First-principles data

Sr3Ni6Sb4P2 (space group Immm) was studied in r²SCAN, where its ⟨q_Bader⟩(Sr) equals 1.38 e, its ⟨q_Bader⟩(Ni) equals -0.18 e, its ⟨q_Bader⟩(Sb) equals -0.46 e and its ⟨q_Bader⟩(P) equals -0.62 e.

Sc2CoAg (space group P4/mmm) was studied in r²SCAN, where its principal component of the electric field gradient at the scandium site equals 0.15 ×10²¹ V/m², its EFG asymmetry parameter η at the Sc site equals 0.00, its absolute value of the nuclear quadrupole coupling constant of scandium equals 0.790 MHz, its frequency of the uppermost Sc NQR line equals 0.169 MHz, its principal component of the electric field gradient at the cobalt site equals 1.01 ×10²¹ V/m² and its EFG asymmetry parameter η at the Co site equals 0.00.

Within r2SCAN+rVV10 shifted to the HSE06 gap, AgHfCl6 (space group C2/m) is found to have a computed absorption onset relative to the band gap of 0.06 eV, a direct-transition absorption onset at α = 10 × 10⁴ cm⁻¹ of 1.53 eV, an α_direct at λ = 589 nm of 4.5 per μm and an ideal PCE at 0.5 μm absorber thickness (direct transitions only) of 29.9 %.

Within r²SCAN, LaMgAg2Al (space group I-4m2) is found to have an atomic volume of 22.7 A^3/atom.

GdSF (space group P4/nmm) was studied in r²SCAN, where its number of electrons in occupied 5d states per Gd atom equals 1.5, its band center ε_5d − E_VBM of occupied Gd states equals -3.87 eV, its number of electrons in occupied 4f states per Gd atom equals 7.1, its band center ε_4f − E_VBM of occupied Gd states equals -4.25 eV, its number of electrons in occupied 3p states per S atom equals 4.7 and its band center ε_3p − E_VBM of occupied S states equals -1.71 eV.

Within r²SCAN, Gd2ZnTiO6 (space group P21/c) is found to have a number of electrons in occupied 5d states per Gd atom of 1.2, a band center ε_5d − E_VBM of occupied Gd states of -2.79 eV, a number of electrons in occupied 4f states per Gd atom of 7.1, a band center ε_4f − E_VBM of occupied Gd states of -2.44 eV, a number of electrons in occupied 3d states per Zn atom of 9.9 and a band center ε_3d − E_VBM of occupied Zn states of -4.23 eV.

MgAl2Te4 (space group I-4) was studied in r2SCAN+rVV10, where its ⟨q_Bader⟩(Mg) equals 1.60 e, its ⟨q_Bader⟩(Al) equals 1.99 e and its ⟨q_Bader⟩(Te) equals -1.40 e.

Rh6PdPt (space group C2/m) was studied in r²SCAN, where its closest Rh–Pd contact distance equals 2.70 Å, its closest Rh–Pt contact distance equals 2.70 Å and its shortest Rh–Rh distance equals 2.70 Å.

Ca2PdPtZn (space group Imm2) was studied in r²SCAN, where its free-carrier plasma frequency equals 5.03 eV, its RMS Fermi velocity equals 6.99 ×10⁵ m/s, its λ × ρ0 equals 14.4 ×10⁻¹⁶ Ω m², its smallest intraband plasma frequency equals 4.42 eV, its ħω_p (max) equals 5.79 eV and its ρ × λ (best axis) equals 11.2 ×10⁻¹⁶ Ω m².

Cu2PtO5 (space group C2/c) was studied in r²SCAN, where its formation energy equals -0.56 eV atom⁻¹.

Within r2SCAN+U+rVV10, lithiophorite (LiMn3Al2O6(OH)6) is found to have a m*h,b of 13 mₑ and a hole eff. mass (a direction) of 24 mₑ.

Within r²SCAN, Zr4GaC2 (space group Cmcm) is found to have a N_4d(EF) of Zr in states/(eV·Zr atom) of 0.65, a N_4s(EF) of Ga in states/(eV·Ga atom) of 0.011, a N_4p(EF) of Ga in states/(eV·Ga atom) of 0.20 and a N_2p(EF) of C in states/(eV·C atom) of 0.12.

Within r²SCAN, La2Pt6SiB (space group I4mm) is found to have an average Bader volume per La atom of 18.9 Å3, an average Bader volume per Pt atom of 20.9 Å3, an average Bader volume per Si atom of 7.9 Å3 and an average Bader volume per B atom of 7.5 Å3.

InTi4Se8 (space group F-43m) was studied in r²SCAN, where its T_ord (mean field) equals 283 K, its Curie–Weiss θ equals 246 K, its magnon energy bandwidth equals 265 meV and its fastest spin-wave speed equals 10 km/s.

CaAu2P (space group Cm) was studied in r²SCAN, where its ρλ product along the least favorable axis equals 34.1 ×10⁻¹⁶ Ω m².

Within r²SCAN, Cu2Al2TeSe3 (space group C2) is found to have a non-SOC r2SCAN band gap of 1.38 eV.